r2SCAN+rVV10 gives the (110) surface of In2SiTe [I-42d] an E_vac − E_VBM of 4.97 eV.
DFT-r2SCAN gives Al2Hf (3 3 1) [#227] a surface energy σ of 1.85 J m⁻².
RPBE gives the (0001) surface of Ti2Al4C5 [R-3m] a hydrogen adsorption energy calculated with the RPBE functional of -0.18 eV.
r2SCAN, from the Fermi surface predicts that HfMo2 [Fd-3m] has an average plasma frequency ωp of 5.13 eV.